Calculated properties

* hexagonal La2O3: PBEsol lowest optical phonon at the zone centre (negative if imaginary) 103.8 cm⁻¹
* hexagonal CdSe, under biaxial strain of +0.8% in the (11-20) plane: PET-OMAD-S (machine-learned potential) lowest optical phonon at the zone centre (negative if imaginary) 33.15 cm⁻¹
* Ta2W2CN3 [P3m1]: MACE-MPA-0 (machine-learned potential) lowest optical phonon at the zone centre (negative if imaginary) 30.14 cm⁻¹
* orthorhombic Zn3PBi [Pmm2, orthorhombic]: MACE-MPA-0 (machine-learned potential) lowest optical phonon at the zone centre (negative if imaginary) 20.00 cm⁻¹
* Hf2Au [I4/mmm], on the lattice of Hf2Cu: SevenNet-l3i5 (machine-learned potential) lowest optical phonon at the zone centre (negative if imaginary) 94.85 cm⁻¹
* hexagonal TiSiC2 [P6_3mc, hexagonal]: PET-OMat-S (machine-learned potential) lowest optical phonon at the zone centre (negative if imaginary) 87.37 cm⁻¹
* rhombohedral CuGaO2 [R3m, rhombohedral]: SevenNet-0 (machine-learned potential) lowest optical phonon at the zone centre (negative if imaginary) 65.98 cm⁻¹
* PtAl2 [I4/mmm], -3% biaxial strain in the (001) plane, other dimensions held: PET-OMat-S (machine-learned potential) lowest optical phonon at the zone centre (negative if imaginary) 182.0 cm⁻¹
* CoCuAl2 [P-6m2]: EAM (force field) (remark: doubtful: it relaxed to a cell whose proportions differ from the given one's by over 8%) lowest optical phonon at the zone centre (negative if imaginary) 65.04 cm⁻¹
* Pd3Ni3In2Sb2 [Pmm2]: PET-OMat-S (machine-learned potential) lowest optical phonon at the zone centre (negative if imaginary) 44.72 cm⁻¹
* cubic Mg4TiN4 [P-43m, cubic], in the Mg4ZrN4 lattice: PBE lowest optical phonon at the zone centre (negative if imaginary) 159.8 cm⁻¹, mean electronic relative permittivity 6.610, long-wavelength refractive index (mean over directions) 2.571, birefringence (extraordinary less ordinary index) 0.000
* rhombohedral TaCrC2 [R-3m, rhombohedral]: SevenNet-l3i5 (machine-learned potential) lowest optical phonon at the zone centre (negative if imaginary) 81.13 cm⁻¹
* rhombohedral MgCdSSe [R3m, rhombohedral]: PBEsol lowest optical phonon at the zone centre (negative if imaginary) 46.03 cm⁻¹
* cubic BaNbO3 [Pm-3m, cubic], pressurized to 20 GPa: r²SCAN lowest optical phonon at the zone centre (negative if imaginary) 166.2 cm⁻¹
* epsilon-InSe [P-6m2]: SevenNet-0+D3(BJ) (machine-learned potential) lowest optical phonon at the zone centre (negative if imaginary) 11.35 cm⁻¹
* orthorhombic TiSn3O8 [Immm, orthorhombic], -3% [100] uniaxial strain: rigid-ion Morse (force field) lowest optical phonon at the zone centre (negative if imaginary) 136.7 cm⁻¹
* trigonal InScN2 [P3m1, trigonal]: PBEsol lowest optical phonon at the zone centre (negative if imaginary) 121.2 cm⁻¹, mean electronic relative permittivity 6.930
* orthorhombic Na4TiP2O9 [Cmme, orthorhombic], +2% [001] uniaxial strain: PBEsol lowest optical phonon at the zone centre (negative if imaginary) -82.79 cm⁻¹
* orthorhombic AlNbO4 [Pbcn, orthorhombic], under biaxial strain of -1.2% in the (001) plane: r²SCAN lowest optical phonon at the zone centre (negative if imaginary) 93.24 cm⁻¹, mean electronic relative permittivity 5.017, long-wavelength refractive index (mean over directions) 2.240
* vacancy-ordered double perovskite Rb2TeCl6 [Fm-3m, cubic]: revPBE+D3(BJ) lowest optical phonon at the zone centre (negative if imaginary) 21.74 cm⁻¹, mean electronic relative permittivity 3.235, long-wavelength refractive index (mean over directions) 1.798, birefringence (extraordinary less ordinary index) 0.000; vs expt.: refractive index = 1.867 (K2PtCl6 type, at 589 nm)
* V2SnSiH2 [Pmm2]: PET-OMat-S (machine-learned potential) lowest optical phonon at the zone centre (negative if imaginary) -236.7 cm⁻¹
* tetragonal Ta2WRu [P4/mmm, tetragonal], +1.5% [110] uniaxial strain: PBEsol lowest optical phonon at the zone centre (negative if imaginary) 93.66 cm⁻¹
* hexagonal NiInSn2 [P-6m2, hexagonal]: MACE-MPA-0 (machine-learned potential) lowest optical phonon at the zone centre (negative if imaginary) 48.45 cm⁻¹
* orthorhombic SiSe2 [Ibam], -1.5% biaxial strain in the (001) plane: r2SCAN+D3(BJ) lowest optical phonon at the zone centre (negative if imaginary) 57.74 cm⁻¹
* La2ScAlO6 [P4/mmm]: CHGNet 0.3.0 (machine-learned potential) lowest optical phonon at the zone centre (negative if imaginary) -216.2 cm⁻¹
* D019 Ti3Ga [P63/mmc], +0.75% uniaxial strain along [11-20]: PET-MAD-S 1.6+D3(BJ) (machine-learned potential) lowest optical phonon at the zone centre (negative if imaginary) 135.9 cm⁻¹
* trigonal Ga2AlN3 [P3m1, trigonal], under biaxial strain of +4.5% in the (0001) plane: PBEsol lowest optical phonon at the zone centre (negative if imaginary) 123.6 cm⁻¹
* L12 TiPd3: PBE lowest optical phonon at the zone centre (negative if imaginary) 131.9 cm⁻¹
* half-Heusler LiZnN: PBEsol lowest optical phonon at the zone centre (negative if imaginary) 340.5 cm⁻¹
* tetragonal BiGaN2 [P4/mmm, tetragonal]: PET-MAD-S 1.6 (machine-learned potential) lowest optical phonon at the zone centre (negative if imaginary) -284.1 cm⁻¹
* Ni2AuIn3 [Cmmm]: PBE lowest optical phonon at the zone centre (negative if imaginary) 59.01 cm⁻¹
* L12 PdCu3 [Pm-3m, cubic], under biaxial strain of +1% in the (111) plane: PET-OMAD-S (machine-learned potential) lowest optical phonon at the zone centre (negative if imaginary) 137.7 cm⁻¹